According to HSE06 on r2SCAN geometries, a Zn atom (neighbours O at 1.91, 1.93, 2.00 and 2.02 Å; nearest metal Ga at 2.75 Å; 4.55 Å from the defect) at an O vacancy (charge +1; the missing O was bonded to 2 In and 1 Ga; nearest metals Ga at 1.8 Å, In at 2.1 Å, Zn at 3.3 Å, In at 3.5 Å and In at 3.7 Å) in low-density a-InGaZnO₄ (ρ = 4.75 g/cm³) (remark: a learned potential made the glass; this form is never the stable one in HSE06) has a s-projected atomic spin population (PAW sphere) of 0.004 electrons, a p-projected spin density integrated over the atomic PAW sphere of 0.004 electrons and an on-site d spin population (PAW sphere) of 0.003 electrons.